{"compound": "V2FeB2", "space_group": "P4/mbm, #127", "system": "gap: HSE06", "method": "r2SCAN, with independent particles", "layer thickness d (OD = 3, λ = 193 nm) [nm]": 49, "real part of the film's complex refractive index at 193 nm": 1.63, "extinction coefficient κ of the film at a wavelength of 193 nm": 2.20}